- rhombohedral ZnTaWN3 (space group R3m, rhombohedral), temperature: 300: Boltzmann equation in PET-MAD, on a structure that the potential relaxed and DFT didn't (remark: without scattering by electrons) average lattice thermal conductivity at 300 K from the Boltzmann transport equation with a machine-learned potential 39.25 W/(m·K), κ_L along the highest-κ_L direction (BTE, MLIP, 300 K) 51.45 W/(m·K), lattice contribution to the thermal conductivity at 300 K, minimized over direction (Boltzmann equation, ML interatomic potential) 14.86 W/(m·K), lattice thermal conductivity anisotropy ratio κ_max/κ_min at 300 K (BTE, machine-learned potential) 3.46, mean phonon thermal conductivity κ_ph at 300 K for isotopically pure material (Boltzmann transport, machine-learned force field) 43.94 W/(m·K), MLIP lattice thermal conductivity in the a direction at 300 K from the phonon BTE 51.45 W/(m·K)
- triclinic RhIr3S6 (space group P-1, triclinic), temperature: 300: Boltzmann equation in PET-MAD, on a structure that the potential relaxed and DFT didn't average lattice thermal conductivity at 300 K from the Boltzmann transport equation with a machine-learned potential 23.55 W/(m·K), κ_L along the highest-κ_L direction (BTE, MLIP, 300 K) 28.01 W/(m·K), lattice contribution to the thermal conductivity at 300 K, minimized over direction (Boltzmann equation, ML interatomic potential) 19.75 W/(m·K), lattice thermal conductivity anisotropy ratio κ_max/κ_min at 300 K (BTE, machine-learned potential) 1.42, mean phonon thermal conductivity κ_ph at 300 K for isotopically pure material (Boltzmann transport, machine-learned force field) 23.81 W/(m·K), mean ratio of phonon linewidth to phonon frequency at 300 K from the Boltzmann equation with MLIP force constants 0.36 %
- orthorhombic ZrIBr (space group Pnnm, orthorhombic), temperature: 300: Boltzmann equation in PET-MAD, on a structure that the potential relaxed and DFT didn't average lattice thermal conductivity at 300 K from the Boltzmann transport equation with a machine-learned potential 9.21 W/(m·K), κ_L along the highest-κ_L direction (BTE, MLIP, 300 K) 14.57 W/(m·K), lattice contribution to the thermal conductivity at 300 K, minimized over direction (Boltzmann equation, ML interatomic potential) 0.42 W/(m·K), lattice thermal conductivity anisotropy ratio κ_max/κ_min at 300 K (BTE, machine-learned potential) 34.59, mean phonon thermal conductivity κ_ph at 300 K for isotopically pure material (Boltzmann transport, machine-learned force field) 9.29 W/(m·K), mean ratio of phonon linewidth to phonon frequency at 300 K from the Boltzmann equation with MLIP force constants 0.73 %
- Ba5Ge2W2O15 (space group P-3m1), temperature: 300: Boltzmann equation in PET-MAD, on a structure that the potential relaxed and DFT didn't average lattice thermal conductivity at 300 K from the Boltzmann transport equation with a machine-learned potential 2.07 W/(m·K), κ_L along the highest-κ_L direction (BTE, MLIP, 300 K) 2.39 W/(m·K), lattice contribution to the thermal conductivity at 300 K, minimized over direction (Boltzmann equation, ML interatomic potential) 1.44 W/(m·K), lattice thermal conductivity anisotropy ratio κ_max/κ_min at 300 K (BTE, machine-learned potential) 1.66, mean phonon thermal conductivity κ_ph at 300 K for isotopically pure material (Boltzmann transport, machine-learned force field) 2.08 W/(m·K), mean ratio of phonon linewidth to phonon frequency at 300 K from the Boltzmann equation with MLIP force constants 6.55 %
- hexagonal HoCuO2 (space group P6_3/mmc, hexagonal), temperature: 300: Boltzmann equation in PET-OMat, on a structure that the potential relaxed and DFT didn't average lattice thermal conductivity at 300 K from the Boltzmann transport equation with a machine-learned potential 17.93 W/(m·K), κ_L along the highest-κ_L direction (BTE, MLIP, 300 K) 21.51 W/(m·K), lattice contribution to the thermal conductivity at 300 K, minimized over direction (Boltzmann equation, ML interatomic potential) 16.14 W/(m·K), lattice thermal conductivity anisotropy ratio κ_max/κ_min at 300 K (BTE, machine-learned potential) 1.33, mean phonon thermal conductivity κ_ph at 300 K for isotopically pure material (Boltzmann transport, machine-learned force field) 18.04 W/(m·K), mean ratio of phonon linewidth to phonon frequency at 300 K from the Boltzmann equation with MLIP force constants 1.96 %
- orthorhombic HgPtO3 (space group Pmma, orthorhombic), temperature: 300: Boltzmann equation in PET-MAD, on a structure that the potential relaxed and DFT didn't average lattice thermal conductivity at 300 K from the Boltzmann transport equation with a machine-learned potential 17.08 W/(m·K), κ_L along the highest-κ_L direction (BTE, MLIP, 300 K) 26.73 W/(m·K), lattice contribution to the thermal conductivity at 300 K, minimized over direction (Boltzmann equation, ML interatomic potential) 7.31 W/(m·K), lattice thermal conductivity anisotropy ratio κ_max/κ_min at 300 K (BTE, machine-learned potential) 3.66, mean phonon thermal conductivity κ_ph at 300 K for isotopically pure material (Boltzmann transport, machine-learned force field) 17.25 W/(m·K), mean ratio of phonon linewidth to phonon frequency at 300 K from the Boltzmann equation with MLIP force constants 1.03 %
- Pr2O2Te (space group I4/mmm), temperature: 300: Boltzmann equation in PET-OMat, on a structure that the potential relaxed and DFT didn't average lattice thermal conductivity at 300 K from the Boltzmann transport equation with a machine-learned potential 8.64 W/(m·K), κ_L along the highest-κ_L direction (BTE, MLIP, 300 K) 11.33 W/(m·K), lattice contribution to the thermal conductivity at 300 K, minimized over direction (Boltzmann equation, ML interatomic potential) 3.26 W/(m·K), lattice thermal conductivity anisotropy ratio κ_max/κ_min at 300 K (BTE, machine-learned potential) 3.48, mean phonon thermal conductivity κ_ph at 300 K for isotopically pure material (Boltzmann transport, machine-learned force field) 8.81 W/(m·K), mean ratio of phonon linewidth to phonon frequency at 300 K from the Boltzmann equation with MLIP force constants 1.20 %
- tetragonal CdGa2GeAs4 (space group I-4, tetragonal), temperature: 300: Boltzmann equation in PET-MAD, on a structure that the potential relaxed and DFT didn't average lattice thermal conductivity at 300 K from the Boltzmann transport equation with a machine-learned potential 11.51 W/(m·K), κ_L along the highest-κ_L direction (BTE, MLIP, 300 K) 12.09 W/(m·K), lattice contribution to the thermal conductivity at 300 K, minimized over direction (Boltzmann equation, ML interatomic potential) 10.36 W/(m·K), lattice thermal conductivity anisotropy ratio κ_max/κ_min at 300 K (BTE, machine-learned potential) 1.17, mean phonon thermal conductivity κ_ph at 300 K for isotopically pure material (Boltzmann transport, machine-learned force field) 11.72 W/(m·K), mean ratio of phonon linewidth to phonon frequency at 300 K from the Boltzmann equation with MLIP force constants 0.84 %
- LaBi3Ge3Se9S3 (space group Cc), temperature: 300: Boltzmann equation in PET-MAD, on a structure that the potential relaxed and DFT didn't average lattice thermal conductivity at 300 K from the Boltzmann transport equation with a machine-learned potential 0.34 W/(m·K), κ_L along the highest-κ_L direction (BTE, MLIP, 300 K) 0.37 W/(m·K), lattice contribution to the thermal conductivity at 300 K, minimized over direction (Boltzmann equation, ML interatomic potential) 0.29 W/(m·K), lattice thermal conductivity anisotropy ratio κ_max/κ_min at 300 K (BTE, machine-learned potential) 1.25, mean phonon thermal conductivity κ_ph at 300 K for isotopically pure material (Boltzmann transport, machine-learned force field) 0.34 W/(m·K), mean ratio of phonon linewidth to phonon frequency at 300 K from the Boltzmann equation with MLIP force constants 3.55 %
- Cu2GeO4 (space group I41/amd), temperature: 300: Boltzmann equation in PET-OMat, on a structure that the potential relaxed and DFT didn't average lattice thermal conductivity at 300 K from the Boltzmann transport equation with a machine-learned potential 13.79 W/(m·K), κ_L along the highest-κ_L direction (BTE, MLIP, 300 K) 18.96 W/(m·K), lattice contribution to the thermal conductivity at 300 K, minimized over direction (Boltzmann equation, ML interatomic potential) 3.47 W/(m·K), lattice thermal conductivity anisotropy ratio κ_max/κ_min at 300 K (BTE, machine-learned potential) 5.47, mean phonon thermal conductivity κ_ph at 300 K for isotopically pure material (Boltzmann transport, machine-learned force field) 14.03 W/(m·K), mean ratio of phonon linewidth to phonon frequency at 300 K from the Boltzmann equation with MLIP force constants 1.33 %
- hexagonal LaTa3O6 (space group P6_322, hexagonal), temperature: 300: Boltzmann equation in PET-MAD, on a structure that the potential relaxed and DFT didn't average lattice thermal conductivity at 300 K from the Boltzmann transport equation with a machine-learned potential 16.67 W/(m·K), κ_L along the highest-κ_L direction (BTE, MLIP, 300 K) 22.56 W/(m·K), lattice contribution to the thermal conductivity at 300 K, minimized over direction (Boltzmann equation, ML interatomic potential) 4.88 W/(m·K), lattice thermal conductivity anisotropy ratio κ_max/κ_min at 300 K (BTE, machine-learned potential) 4.63, mean phonon thermal conductivity κ_ph at 300 K for isotopically pure material (Boltzmann transport, machine-learned force field) 17.18 W/(m·K), mean ratio of phonon linewidth to phonon frequency at 300 K from the Boltzmann equation with MLIP force constants 0.73 %
- orthorhombic PbGa2O4 (space group Ama2, orthorhombic), temperature: 300: Boltzmann equation in PET-MAD, on a structure that the potential relaxed and DFT didn't average lattice thermal conductivity at 300 K from the Boltzmann transport equation with a machine-learned potential 1.84 W/(m·K), κ_L along the highest-κ_L direction (BTE, MLIP, 300 K) 2.22 W/(m·K), lattice contribution to the thermal conductivity at 300 K, minimized over direction (Boltzmann equation, ML interatomic potential) 1.46 W/(m·K), lattice thermal conductivity anisotropy ratio κ_max/κ_min at 300 K (BTE, machine-learned potential) 1.52, mean phonon thermal conductivity κ_ph at 300 K for isotopically pure material (Boltzmann transport, machine-learned force field) 1.84 W/(m·K), mean ratio of phonon linewidth to phonon frequency at 300 K from the Boltzmann equation with MLIP force constants 2.86 %